{"formula": "α-cristobalite SiO2(101) with 4.9 single silanols per nm²", "case": "reaction Sn-O-H* + SiH(NMe2)3 → Sn-O-SiH(NMe2)2* + HNMe2 (next cycle's ligand exchange; following O-H* + SnCl4 → O-SnCl3* + HCl and then O-SnCl3* + H2O → O-SnCl2(OH)* + HCl and then O-SnCl2(OH)* + H2O → O-SnCl(OH)2* + HCl and then O-SnCl(OH)2* + H2O → O-Sn(OH)3* + HCl; the grafted Sn is bonded to one O and one OH of the surface), 1.63 nm² cell", "xc": "HSE06-D3(BJ)//r2SCAN+rVV10", "remark": "r2SCAN+rVV10 missed its lab check on barriers; a lower path may exist; the barrier may be largely the molecule's release from another site; the starting surface has a lower form", "energy barrier relative to the adsorbed reactants [eV]": 0.54, "energy of the transition state with respect to the infinitely separated reactants [eV]": -0.48, "activation barrier for the reverse reaction, starting from the adsorbed products [eV]": 1.47, "overall energy barrier including desorption (largest rise from any state to a subsequent one) [eV]": 0.68}
{"formula": "monoclinic hafnium oxide", "case": "point defect As_Hf, charge state +1, free-carrier scattering neglected, defect concentration 1×10²⁰ cm⁻³, lattice parameters a < b < c", "xc": "PBEsol (partly with r2SCAN force constants) + T-matrix and Boltzmann transport", "remark": "the same calculation in r2SCAN missed its lab check on dopants that give free carriers; the defect's scattering is probably a little low; the host's anharmonic force constants fit less well than usual", "lattice thermal conductivity κ_lat in the [100] direction at 300 K [W/m-K]": 11.2, "lattice thermal conductivity along the b axis at 300 K [W/m-K]": 12.6, "κ_ph (⊥ ab, T = 300 K) [W/m-K]": 9.73}